DFT results

| crystal | space group | method | result |
|---|---|---|---|
| BaRh6B4 | #191 | r²SCAN | ε2^inter(3 eV) 9.5; ε2^inter(5 eV) 7.9 |
| HfCu6Al6 | #71 | r²SCAN | ε2^inter(3 eV) 17; ε2^inter(5 eV) 8.0 |
| La3Zn2Ge4 | #12 | r²SCAN | ε2^inter(0.5 eV) 27; ε2^inter(0.75 eV) 28; ε2^inter(1 eV) 29; ε2^inter(1.25 eV) 27; ε2^inter(1.5 eV) 25; ε2^inter(2 eV) 17 |
| YIr4Ge6 | I-42m | r²SCAN | ε2^inter(3 eV) 16; ε2^inter(5 eV) 12 |